RbHgBeF6 [C2] | DFT-r2SCAN | electric field gradient Vzz at Rb 3.23 ×10²¹ V/m² | asymmetry parameter η of the Rb EFG tensor 0.34 | Rb quadrupolar coupling magnitude 10.4 MHz | highest nuclear quadrupole resonance frequency of rubidium 5.31 MHz | electric field gradient Vzz at Be 0.114 ×10²¹ V/m² | asymmetry parameter η of the Be EFG tensor 0.99
K2NaAsI6 [R3] | r2SCAN+rVV10 | electric field gradient Vzz at Na 0.199 ×10²¹ V/m² | asymmetry parameter η of the Na EFG tensor 0.00 | Na quadrupolar coupling magnitude 0.501 MHz | highest nuclear quadrupole resonance frequency of sodium 0.250 MHz | electric field gradient Vzz at As -0.32 ×10²¹ V/m² | asymmetry parameter η of the As EFG tensor 0.00